DFT results

Calculations on Lu$_{2}$RuNi$_{3}$ [R$\bar{3}$m] with r2SCAN+rVV10 yield a volume of 14.8 Å³/atom.
With DFT (PBEsol), we obtain for CsScS2 [P63/mmc] (-4.5% uniaxial strain along [1-100]) a volume of 24.3 Å³/atom.